MnRu2Sb (Fm-3m); PBEsol+DMFT; largest local d moment surviving at long times in the paramagnet 3.701 μB; maximum equal-time d-shell moment 3.835 μB